First-principles data

DFT (PBEsol) run on CoAg2Cu (#40) finished: unit-cell parameter a = 4.322 angstrom, b = 9.549 angstrom, c-axis lattice parameter = 5.404 angstrom, density ρ = 10.07 g cm⁻³, mean nearest-neighbour distance = 2.561 angstrom, minimum interatomic distance = 2.470 angstrom
DFT (r2SCAN) run on CsRbAgSbCl6 (#216), substitutional arsenic impurity at the antimony site (As_Sb), 1 out of 4 finished: unit-cell parameter a = 10.59 angstrom, change in cell volume per atom = -1.794 %
DFT (r2SCAN) run on HfZrN2 (#123) finished: unit-cell parameter a = 3.217 angstrom, c-axis lattice parameter = 4.550 angstrom
DFT (PBE) run on In3GaN4 (#6) finished: unit-cell parameter a = 5.658 angstrom, b = 3.483 angstrom, c-axis lattice parameter = 6.066 angstrom, density ρ = 6.531 g cm⁻³, mean nearest-neighbour distance = 2.075 angstrom, cell angle beta (conventional cell) = 90.07 deg
DFT (PBEsol) run on HgZnSeSO8 (#6), substitutional nitrogen impurity at the oxygen site (N_O) (site 2 of 6), 1 out of 16 finished: unit-cell parameter a = 4.934 angstrom, b = 6.532 angstrom, c-axis lattice parameter = 4.868 angstrom, average distance from the dopant site to its nearest neighbor = 1.820 angstrom, change in cell volume per atom = 2.985 %
DFT (PBEsol) run on HfO2 (#18), substitutional nitrogen impurity at the oxygen site (N_O) (site 3 of 3), 12.5% N-doped finished: unit-cell parameter a = 5.124 angstrom, b = 5.124 angstrom, c-axis lattice parameter = 4.918 angstrom, doped-site bond distance d_avg, averaged over the 3 nearest neighbours = 2.166 angstrom, change in cell volume per atom = 1.342 %
DFT (LDA) run on CdHgTe2 (P3m1) finished: unit-cell parameter a = 4.548 angstrom, c-axis lattice parameter = 7.458 angstrom, density ρ = 7.063 g cm⁻³, mean nearest-neighbour distance = 2.787 angstrom, minimum interatomic distance = 2.783 angstrom
r2SCAN+D3(BJ) run on In2Ga2SSe3 (#8) finished: unit-cell parameter a = 16.52 angstrom, b = 3.842 angstrom, c-axis lattice parameter = 6.653 angstrom, density ρ = 5.066 g cm⁻³, mean nearest-neighbour distance = 2.508 angstrom, cell angle beta (conventional cell) = 97.77 deg
DFT (r2SCAN) run on Hg3S2Te (#156) finished: unit-cell parameter a = 4.341 angstrom, c-axis lattice parameter = 10.68 angstrom, density ρ = 7.562 g cm⁻³, mean nearest-neighbour distance = 2.603 angstrom, minimum interatomic distance = 2.535 angstrom
DFT (PBE) run on Ag2Na2Cl3Br (Pmm2), under +2.4% of biaxial strain in the (001) plane (on the ordered crystal's own axes) finished: unit-cell parameter a = 4.164 angstrom, b = 5.928 angstrom, c-axis lattice parameter = 7.811 angstrom
DFT (PBEsol) run on GeO2, (101) film, with a thickness of about 7 Å finished: unit-cell parameter a = 4.428 angstrom, b = 5.284 angstrom, mean nearest-neighbour distance = 1.785 angstrom, thickness t measured between outermost atomic centres = 6.734 angstrom
PBE+D3(BJ) run on TiSn2S6 (#12) finished: unit-cell parameter a = 18.78 angstrom, b = 3.570 angstrom, c-axis lattice parameter = 5.693 angstrom, density ρ = 4.158 g cm⁻³, mean nearest-neighbour distance = 2.500 angstrom, cell angle beta (conventional cell) = 91.09 deg